[transition-state theory on optB88-vdW//r²SCAN+rVV10] clean W(110) surface, Mo(CO)6 adsorbed on a full inhibitor layer of trichloro(propyl)silane (bound by Si(nPr)Cl3 → SiC3H7* + 3 Cl*; 1.3 per nm²), less one molecule per cell,, 1.48 nm² supercell, gas pressure 10 Pa (remark: not checked against measurements; the adsorbed molecule has taken so much charge that it has all but reacted; with estimated vibrations): log10(equilibrium coverage) of the molecularly adsorbed species at 250 °C, as a fraction of sites and with reactions neglected = 0.0
[transition-state theory on HSE06-D3(BJ)//r²SCAN+rVV10] amorphous SiO₂ surface with an OH density of 4.1 nm⁻², MoO2Cl2 adsorbed on a full inhibitor layer of butyl(dimethylamino)dimethylsilane (bound by SiMe2(nBu)(NMe2) + H* → SiC6H15* + C2H7N; 2.1 per nm²), 1.45 nm² supercell, gas pressure 10 Pa (remark: not checked against measurements; one patch of a glass that a learned potential made; the slab has a lower form; with estimated vibrations): log10(equilibrium coverage) of the molecularly adsorbed species at 400 °C, as a fraction of sites and with reactions neglected = -8.2
[transition-state theory on optB88-vdW//r²SCAN+rVV10] bare TiN(100), RuO4 adsorbed on a full inhibitor layer of thiophene (bound by thiophene → C4H3S* + ½ H2; 3.9 per nm²), 1.78 nm² cell, gas at 10 Pa (remark: not checked against measurements; its electronic state is in doubt; with estimated vibrations): log10(equilibrium coverage) of the molecularly adsorbed species at 250 °C, as a fraction of sites and with reactions neglected = 0.0
[transition-state theory on optB88-vdW//r²SCAN+rVV10] amorphous Al2O3 with 7.2 OH per nm², tricarbonyl(cycloheptatriene)molybdenum adsorbed on a full inhibitor layer of acetic acid (bound by AcOH + OH* → C2H3O2* + H2O; 5.4 per nm²), 1.11 nm² cell, gas at 10 Pa (remark: not checked against measurements; one patch of a glass that a learned potential made; the reference layer relaxed to a lower form; the slab has a lower form; with estimated vibrations): log10(equilibrium coverage) of the molecularly adsorbed species at 250 °C, as a fraction of sites and with reactions neglected = -6.4
[transition-state theory on rev-vdW-DF2//r²SCAN+rVV10] β-Si₃N₄(0001) with surface group densities of 6.0 nm⁻² (OH) and 6.0 nm⁻² (NH), tricarbonyl(trimethylenemethane)ruthenium adsorbed, 1.50 nm² supercell, gas pressure 10 Pa (remark: not checked against measurements; the slab has a lower form): log10(equilibrium coverage) of the molecularly adsorbed species at 250 °C, as a fraction of sites and with reactions neglected = -9.4
[transition-state theory on rev-vdW-DF2//r²SCAN+rVV10] clean Cu(111) surface, tricarbonyl(trimethylenemethane)ruthenium adsorbed on a full inhibitor layer of hexafluoroacetylacetone (enol) (bound by Hhfac → C5HO2F6* + ½ H2; 2.7 per nm²), less one molecule per cell,, 1.48 nm² supercell, gas pressure 10 Pa (remark: not checked against measurements; the inhibitors move aside, over an unknown barrier; with estimated vibrations): log10(equilibrium coverage) of the molecularly adsorbed species at 250 °C, as a fraction of sites and with reactions neglected = -7.8
[transition-state theory on HSE06-D3(BJ)//r²SCAN+rVV10] amorphous Ta2O5 with 4.7 OH per nm², carrying the product of O-H* + Ru(dmbd)(CO)3 → O-Ru(CO)3(dmbd·H)*, H2 adsorbed, 1.27 nm² supercell, gas pressure 10 Pa (remark: not checked against measurements; one patch of a glass that a learned potential made; the precursor's own reaction is doubtful; the slab has a lower form): log10(equilibrium coverage) of the molecularly adsorbed species at 250 °C, as a fraction of sites and with reactions neglected = -7.0
[transition-state theory on rev-vdW-DF2//r²SCAN+rVV10] hydroxylated (-111) surface of monoclinic ZrO₂, with 4.5 bridging OH groups per nm², tetrakis(dimethylamido)hafnium adsorbed on a full inhibitor layer of (dimethylamino)trimethylsilane (bound by SiMe3(NMe2) + H* → SiC3H9* + C2H7N; 3.0 per nm²), less one molecule per cell,, 1.33 nm² supercell, gas pressure 10 Pa (remark: not checked against measurements; with estimated vibrations): log10(equilibrium coverage) of the molecularly adsorbed species at 250 °C, as a fraction of sites and with reactions neglected = -15.1
[transition-state theory on optB88-vdW//r²SCAN+rVV10] clean Ru(0001) surface, tricarbonyl(2,3-dimethylbutadiene)ruthenium adsorbed on a full inhibitor layer of acetylacetone (enol) (bound by Hacac → C5H7O2* + ½ H2; 2.5 per nm²), less one molecule per cell,, 1.57 nm² supercell, gas pressure 10 Pa (remark: not checked against measurements; it binds more strongly between the inhibitors; the inhibitors move aside, over an unknown barrier; with estimated vibrations): log10(equilibrium coverage) of the molecularly adsorbed species at 250 °C, as a fraction of sites and with reactions neglected = -7.3
[transition-state theory on optB88-vdW//r²SCAN+rVV10] amorphous HfO₂ surface with an OH density of 6.7 nm⁻², MoO2Cl2 adsorbed on a full inhibitor layer of 3-hexyne (bound by hexyne + H* → C6H11*; 2.5 per nm²), 1.19 nm² supercell, gas pressure 10 Pa (remark: not checked against measurements; one patch of a glass that a learned potential made; with estimated vibrations): log10(equilibrium coverage) of the molecularly adsorbed species at 400 °C, as a fraction of sites and with reactions neglected = -9.6
[transition-state theory on r²SCAN+rVV10] OH-terminated wz-CoO(0001), 5.7 bridge-bonded OH per nm², a model for cobalt's native oxide, bis(ethylcyclopentadienyl)ruthenium adsorbed on a full inhibitor layer of acetylacetone (enol) (bound by Hacac + OH* → C5H7O2* + H2O; 2.8 per nm²), 1.40 nm² supercell, gas pressure 10 Pa (remark: not checked against measurements; with estimated vibrations): log10(equilibrium coverage) of the molecularly adsorbed species at 250 °C, as a fraction of sites and with reactions neglected = -7.4
[transition-state theory on r²SCAN+rVV10] clean Mo(110) surface, MoCl5 adsorbed on a full inhibitor layer of tris(dimethylamino)(methyl)silane (bound by SiMe(NMe2)3 → SiC5H15N2* + C2H6N*; 1.3 per nm²), less one molecule per cell,, 1.54 nm² supercell, gas pressure 10 Pa (remark: not checked against measurements; with estimated vibrations): log10(equilibrium coverage) of the molecularly adsorbed species at 400 °C, as a fraction of sites and with reactions neglected = 0.0